Task: estimate the r2SCAN+SOC result for MnGa2Al6 (P-62m).
Answer: anisotropy constant K 0.18 MJ/m³, magnetocrystalline anisotropy (MCA) 0.15 meV per magnetic atom and μ₀H_a 2.0 T

Task: estimate the r2SCAN+SOC result for the Ni-Pt-Sn compound Ni4PtSn (P6/mmm).
Answer: anisotropy constant K -1.34 MJ/m³ and magnetocrystalline anisotropy (MCA) -0.16 meV per magnetic atom

Q: What does r2SCAN+SOC give for the Sc-Mg-Fe compound Sc4Mg3Fe (P4/mmm)?
A: The anisotropy constant K is 0.013 MJ/m³ and the magnetocrystalline anisotropy (MCA) is 0.014 meV per magnetic atom.

Q: What does r2SCAN+SOC give for FeON (I4/mmm)?
A: The anisotropy constant K is 0.42 MJ/m³ and the magnetocrystalline anisotropy (MCA) is 0.083 meV per magnetic atom.